Computed values

[hybrid DFT (HSE06)] β-Ga2O3 (C2/m), As substituting for Ga (4-fold site), 1 in 12: a-axis length = 12.34 Å, length of lattice vector b = 3.038 Å, c = 5.999 Å, mean dopant–neighbour distance over the 4 closest atoms = 1.953 Å, change in cell volume per atom = 2.554 %
[hybrid DFT (HSE06)] δ-molybdenum mononitride (P63mc), germanium substituting for molybdenum (site 1 of 2), 1 in 16: density of states within about 0.4 eV of the Fermi energy = 0.325 states/eV per atom
[DFT (r2SCAN)] ordered InAs0.5Sb0.5 (P4/nmm), sulfur substituting for arsenic, 1 in 8: a-axis length = 5.801 Å, c = 6.364 Å, mean dopant–neighbour distance over the 5 closest atoms = 2.837 Å, change in cell volume per atom = 0.016 %
[PET-OMAD-S (machine-learned potential)] RuKO3 (R-3), neutral potassium vacancy, 70-atom cell, from the pure elements: formation enthalpy = 2.30 eV
[DFT (r2SCAN)] Ti2Ge (I4/mcm): density of states within about 0.2 eV of the Fermi energy = 0.463 states/eV per atom
[hybrid DFT (HSE06)] Au4PtY5 (P4/mmm), (101) surface plane, 6.9 Å film: density of states within about 0.2 eV of the Fermi energy = 0.467 states/eV per atom
[PET-OMat-S (machine-learned potential)] Co2Ni2GeSi3 (Fmm2), (110) surface, 11.0 Å film: surface energy γ = 1.06 J/m^2
[DFT (r2SCAN)] Cu3NiPt2 (C2/m), (100) surface plane, 15.6 Å film: average distance from each atom to its closest neighbor = 2.531 Å, height difference between the highest and lowest nuclei in the film = 14.24 Å, minimum interatomic distance = 2.491 Å